According to r2SCAN, a two-dimensional (2D) nanosheet of MoSeTe has a CBM depth below vacuum of 4.0 eV.

According to LAK, a two-dimensional (2D) nanosheet of BiSbSTe$_2$ (remark: doubtful) has a CBM depth below vacuum of 5.0 eV.

At the MS2 level, a sheet of Mo4Se7S (+1% biaxial strain in its plane) (remark: doubtful) shows a CBM depth below vacuum of 4.0 eV.

According to HSE06@PBE, a two-dimensional (2D) nanosheet of Bi$_2$Se$_2$Te (+1% biaxial strain in its plane) has a CBM depth below vacuum of 4.8 eV.